Simulation summary

At the DFT (LDA) level, cubic zirconium tetraiodide (space group P4̄3m, #215) (remark: doubtful) shows a m_e* of 1.65 m0.